Computed values

Se2TeTl in P-1 by HSE06 hybrid DFT → theoretical band gap 0.00 eV
Mo2O6Sc (010) surface in P21/c by r2SCAN meta-GGA → work function 5.48 eV
Cu3InO6 in Cmmm by r2SCAN+U → density 6.40 g/cm³, energy above competing phases 112 meV/atom
pyrochlore Lu2O7V2 by r2SCAN+U → bulk modulus 219 GPa
Nd2MnGa6 in Fm-3m, (100) surface by r2SCAN meta-GGA → surface energy 1.30 J/m2
CuNb2Si2 in Immm by r2SCAN+rVV10 → shear modulus 113.5 GPa, Young's modulus 287 GPa
B2 AlSc (211) surface in Pm-3m by GGA-PBEsol → work function 3.53 eV
gamma-ClCu by an optimally tuned hybrid with spin-orbit coupling → theoretical band gap 3.41 eV [measured: band gap = 3.5 eV (direct)]